Simulation summary

Q: What does r2SCAN give for an ordered substitutional alloy with Pt occupying 1/16 of the Ru sites in Ru in P63/mmc (neutral Ru15Pt cell of symmetry P-6m2, in tension along [0001], other stresses relaxed)?
A: The transverse strain ε_[2-1-10] under an applied tensile strain of 1% is -0.2 %, the transverse strain ε_[2-1-10] under an applied tensile strain of 2.5% is -0.5 %, the transverse strain ε_[2-1-10] under an applied tensile strain of 5% is -1.0 %, the transverse strain ε_[2-1-10] under an applied tensile strain of 7.5% is -1.4 %, the transverse strain ε_[2-1-10] under an applied tensile strain of 8.8% is -1.6 % and the transverse strain ε_[2-1-10] under an applied tensile strain of 10% is -1.8 %.

Task: estimate the r2SCAN result for TiN in Fm-3m (in tension along [221], other stresses relaxed) (remark: past the first instability in r2SCAN).
Answer: transverse strain ε_[1-10] under an applied tensile strain of 12.5% -2.7 %

Task: estimate the r2SCAN result for SiO2 in P41212 (α-cristobalite structure, in tension along [110], other stresses relaxed) (remark: the structure may change to another form before the highest stress; past the first instability in r2SCAN).
Answer: lateral strain normal to both the tensile axis and [001] at 52.5% elongation -7.3 % and lateral strain normal to both the tensile axis and [001] at 53.8% elongation -8.2 %

Task: estimate the r2SCAN result for Al3Sc in Pm-3m (L12 structure, under a constant hydrostatic pressure of 8 GPa, in tension along [111], other stresses relaxed, stress and strain counted from the hydrostatic state).
Answer: lateral strain normal to both the tensile axis and [1-10] at 15% elongation -1.5 %, lateral strain normal to both the tensile axis and [1-10] at 17.5% elongation -1.7 %, lateral strain normal to both the tensile axis and [1-10] at 20% elongation -1.8 %, lateral strain normal to both the tensile axis and [1-10] at 22.5% elongation -2.0 %, lateral strain normal to both the tensile axis and [1-10] at 25% elongation -2.1 % and lateral strain normal to both the tensile axis and [1-10] at 27.5% elongation -2.1 %

Task: estimate the r2SCAN result for an ordered substitutional alloy with Au occupying 1/16 of the Cu sites in Cu in Fm-3m (neutral Cu15Au cell of symmetry Im-3m, in tension along [110], other stresses relaxed).
Answer: transverse strain ε_[001] under an applied tensile strain of 1% -0.8 %, transverse strain ε_[001] under an applied tensile strain of 2.5% -2.1 %, transverse strain ε_[001] under an applied tensile strain of 5% -4.3 %, transverse strain ε_[001] under an applied tensile strain of 6.2% -5.6 %, transverse strain ε_[001] under an applied tensile strain of 7.5% -6.9 % and transverse strain ε_[001] under an applied tensile strain of 8.8% -8.3 %

Task: estimate the r2SCAN result for an ordered substitutional alloy with Ru occupying 1/16 of the Mo sites in Mo in Im-3m (neutral Mo15Ru cell of symmetry Pm-3m, in tension along [100], other stresses relaxed).
Answer: lateral strain normal to both the tensile axis and [010] at 12.5% elongation -3.5 %, lateral strain normal to both the tensile axis and [010] at 13.8% elongation -4.0 % and lateral strain normal to both the tensile axis and [010] at 15% elongation -4.5 %